We ran HSE06 on Na3LiGa4Si8O24 (space group P2) and found that its calculated band gap with SOC is 6.41 eV, its ρ is 3.83 g cm⁻³ and its energy above the lowest-energy combination of other phases is 21 meV atom⁻¹.
Measurements on InS (β, orthorhombic, Pnnm) find a band gap of 2.07 eV (indirect). We ran HSE06 (with r²SCAN's spin-orbit coupling added) on indium monosulfide (space group P63/mmc) (gap: HSE06, wavelength: 589, thickness: 500) and found that its calculated band gap with SOC is 1.70 eV and its calculated Eg^dir − Eg (with SOC) is 0.00 eV.
We ran r²SCAN's bands with HSE06's correction to the gap (with spin-orbit coupling) on KSn (space group I41/acd) (temperature: 600, carriers: holes, doping: 19) and found that its calculated band gap with SOC is 1.19 eV.
We ran r²SCAN's bands with HSE06's correction to the gap (with spin-orbit coupling) on Sc2GeTe4 (space group C2/m) (temperature: 300, carriers: electrons, doping: 19) and found that its calculated band gap with SOC is 0.68 eV.
When CdSnAsP (space group I212121) (gap: HSE06, wavelength: 589, thickness: 500) is calculated with HSE06 (with r²SCAN's spin-orbit coupling added), the calculated band gap with SOC is 0.71 eV and the calculated Eg^dir − Eg (with SOC) is 0.00 eV.
When MgZn2Se3 (space group Cc) is calculated with derived from HSE06 and from r²SCAN's bands fitted to HSE06's (with spin-orbit coupling), the calculated band gap with SOC is 2.65 eV.